Computed values

wurtzite aluminium nitride, Li–Ti complex (Li_Al–Ti_Al), charge 0, spin 1/2, about Cs symmetry, nucleus: Al with 4 N at 1.87 to 1.91 Å, 1.89 Å from the atom with the most spin, mean of 2 alike by HSE06 (remark: the isotropic part lacks core polarization) => smallest-magnitude principal value of the ²⁷Al hyperfine tensor -25.0 MHz, aluminum-27 A-tensor principal value ranked second by magnitude -27.5 MHz, principal ²⁷Al hyperfine coupling of largest magnitude -28.4 MHz